First-principles data

Q: What does DFT (r2SCAN) give for ordered Sr$_{0.5}$Ca$_{0.5}$ in No. 187?
A: The shear elastic modulus is 7 GPa and the elastic modulus is 18 GPa.

Q: What does DFT (r2SCAN) give for Cs2HfTe3O12 in R-3m?
A: The shear elastic modulus is 88 GPa and the elastic modulus is 213 GPa.

Task: estimate the DFT (r2SCAN) result for InAuCa in No. 62.
Answer: shear elastic modulus 24 GPa and elastic modulus 64 GPa

Q: What does DFT (r2SCAN) give for BiLuSr$_{2}$O$_{6}$ in No. 14?
A: The shear elastic modulus is 73 GPa and the elastic modulus is 186 GPa.

Task: estimate the DFT (r2SCAN) result for Nb$_{7}$B$_{6}$C$_{3}$ in No. 65.
Answer: shear elastic modulus 214 GPa and elastic modulus 517 GPa